DFT results

Calculations on hexagonal Al₃AsSb₂ (P6₃mc) with PBEsol yield a ΔHf of -0.18 eV per atom.

With HSE06, we obtain for orthorhombic Cd₄OS₃ (Pmn2₁) a ΔHf of -0.80 eV per atom.

With HSE06, we obtain for tetragonal Cu₄Ni₅Co (P4/mmm) (remark: doubtful: it includes the strain energy of another functional's geometry) a ΔHf of 0.07 eV per atom.

Calculations on Sc4RhPd3 (P4/mmm) with mBEEF (remark: doubtful: it includes the strain energy of another functional's geometry) yield a ΔHf of -1.04 eV per atom.

With HSE06+D3(BJ), we obtain for monoclinic Re₂TiS₃Se₃ (Cm) (remark: doubtful: it includes the strain energy of another functional's geometry) a ΔHf of -0.84 eV per atom.

Calculations on orthorhombic ZnRuLaSrBa₂O₈ (Amm2) with SevenNet-0 (machine-learned potential) yield a ΔHf of -2.28 eV per atom.

With PBEsol, we obtain for rhombohedral SnZnO₃ (R3̄c) a ΔHf of -1.59 eV per atom.

With TM, we obtain for orthorhombic SnW₅ (Cmmm) (remark: doubtful: it includes the strain energy of another functional's geometry) a ΔHf of 0.26 eV per atom.

With r2SCAN+rVV10, we obtain for La3ScCo4Ge2Si2 (I4mm) a ΔHf of -0.60 eV per atom.

With PBEsol+D3(BJ), we obtain for triclinic Cd₃Zn₃S₄Se₂ (P1) (remark: doubtful: it includes the strain energy of another functional's geometry) a ΔHf of -0.64 eV per atom.

With r²SCAN, we obtain for tetragonal AcOCl (P4/nmm) a ΔHf of -3.54 eV per atom.

With LDA, we obtain for tetragonal InScSr (P4/nmm) (remark: doubtful: it includes the strain energy of another functional's geometry) a ΔHf of -0.37 eV per atom.